Calculated properties

* monoclinic indium aluminum selenide (InAlSe₂) (space group C2/c, monoclinic), (001) surface plane, 22.1 Å thick layer: HSE06 average distance from each atom to its closest neighbor 2.534 Å, slab thickness between the outermost nuclei 21.07 Å, minimum interatomic distance 2.270 Å
* Ti5MnIr6 (space group Immm): BEEF-vdW density of states N(E) averaged over approximately E_F ± 0.4 eV 0.623 states/eV per atom, degree of spin polarisation around E_F -7.75 %, max. atomic spin moment m_s 2.287 μ_B
* Ta5WRu4 (space group P4/mmm), (110) surface, 9.0 Å film: r2SCAN+D3(BJ) work function Φ 4.65 eV
* tetragonal iridium silicide (Ir₃Si) (space group I4/mcm, tetragonal), point defect Rh_{Ir} (13-fold site), 16.7% Rh doping: LDA density of states N(E) averaged over approximately E_F ± 0.4 eV 0.674 states/eV per atom
* tetragonal Rh-Pd-Cu compound RhPd₂Cu₉ (space group P4/mmm, tetragonal), neutral point defect V_{Rh}, 48-atom supercell: WC density of states N(E) averaged over approximately E_F ± 0.4 eV 0.511 states/eV per atom
* monoclinic Ca-Mg-Al compound Ca₃Mg₂Al₇ (space group C2/m, monoclinic): HSEsol density of states N(E) averaged over approximately E_F ± 0.4 eV 0.356 states/eV per atom
* orthorhombic AlAs₃Ga₂InSb (space group Pmm2, orthorhombic): LDA (remark: doubtful: it includes the strain energy of another functional's geometry) ΔH_mix relative to InAl₃SbAs₃ (Pmm2) and InGa₃SbAs₃ (Pmm2) 9.483 meV/atom
* Y3Pt2Ni (space group P21/m): PBEsol density of states N(E) averaged over approximately E_F ± 0.4 eV 0.641 states/eV per atom
* triclinic FInO₃Se(001) (space group P1̄, triclinic), 6.5 Å thick layer: vdW-DF3-opt1 theoretical minimum direct band gap 3.564 eV
* tetragonal strontium gold zinc silicide (SrAuZnSi₂) (space group I4̄m2, tetragonal), (100) surface plane, 8.5 Å thick layer: N12 theoretical bandgap energy 0.00 eV
* triclinic HfS₄Se₄Zr₃ (space group P1, triclinic), neutral point defect Seᵢ, 24-atom simulation cell, with respect to the elemental phases: rVV10 (remark: doubtful: it relaxed to a cell whose proportions differ from the given one's by over 8%) formation energy 1.72 eV
* hexagonal Ba-Pt-Zn compound BaPtZn (space group P6₃/mmc, hexagonal), point defect In_{Zn}, substituted fraction x = 1/12: optB88-vdW density of states N(E) averaged over approximately E_F ± 0.4 eV 0.468 states/eV per atom
* zirconium nickel antimonide (Zr₂Ni₂Sb), (100) surface slab, thickness ≈ 10 Å, indices referred to the ordered cell: PBEsol work function Φ 3.63 eV
* monoclinic yttrium vanadium oxide (Y₂VO₅) (space group C2/c, monoclinic), point defect S_{O} (site 2 of 5), substituted fraction x = 1/20: PBEsol total magnetization of the cell 4 μ_B, max. atomic spin moment m_s 0.864 μ_B
* monoclinic vanadium tin platinum selenide (VSnPt₂Se₈) (space group P2/m, monoclinic), point defect Bi_{Sn}, substituted fraction x = 1/4: HSE06 (remark: doubtful: the cells may differ in a second way, such as a distortion that only some of them made, so their differences needn't come from the stated change) total magnetization of the cell 5.609 μ_B, max. atomic spin moment m_s 1.708 μ_B
* hexagonal Ca₂IN (space group P6₃/mmc, hexagonal), point defect La_{Ca}, substituted fraction x = 1/16: PBEsol theoretical largest eigenvalue gap in the neighborhood of the Fermi level 2.050 eV, theoretical HOMO-LUMO gap 0.000 eV
* monoclinic cadmium mercury zinc telluride (Cd₄HgZnTe₆) (space group Cm, monoclinic), neutral point defect V_{Te} (site 4 of 6), 36-atom supercell: r²SCAN average outward breathing displacement of the defect's nearest neighbours -0.099 Å, largest host-atom relaxation distance 0.926 Å
* Ag2HgSiS3Te (space group Cm), (010) surface, 7.9 Å film: HSEsol theoretical minimum direct band gap 2.290 eV
* KRbAg2O4 (space group Amm2): r²SCAN B_0 33 GPa
* tetragonal Pd-Ag-Cu compound Pd₂AgCu₅ (space group I4/mmm, tetragonal), point defect Au_{Cu} (next to 2 Ag, 6 Cu and 4 Pd), substituted fraction x = 1/20: PBEsol energy of substitution 0.05 eV
* FrCdP (space group P4/nmm), (100) surface, 11.2 Å film: r²SCAN E_surf 0.40 J/m²
* rhombohedral chromium manganese telluride (CrMn₃Te₈) (space group R3̄m, rhombohedral): SOGGA net spin moment 0.97 μB/atom
* tetragonal zirconium manganese antimonide (Zr₅MnSb₂) (space group I4/mcm, tetragonal), (101) surface plane, 12.2 Å thick layer: MS-PBEl (remark: doubtful) net spin moment 0.13 μB/atom
* WMo2VS8 (space group P3m1): LDA density of states N(E) averaged over approximately E_F ± 0.4 eV 0.221 states/eV per atom, max. atomic spin moment m_s 0.001 μ_B